Simulation summary

PBEsol gives Cs2Hg3Ge2S8 (P-1) a calculated largest gap near E_F of 1.818 eV and a calculated energy gap between occupied and unoccupied states of 1.818 eV.

HSE06 predicts that neutral Co on the Si site (Co_Si) in trigonal Y3CoAl3Si2 (No. 157) (27-atom simulation cell) has a density of states N(E) averaged over approximately E_F ± 0.4 eV of 0.269 states/eV per atom.

HSE06 predicts that substitutional In (In_Cu) in Cu (site fraction 1/27) (remark: doubtful: it includes the strain energy of another functional's geometry) has a substitution energy E_sub of 0.03 eV.

PBEsol gives LaZnSn (P63/mmc) a density of states N(E) averaged over approximately E_F ± 0.4 eV of 0.260 states/eV per atom.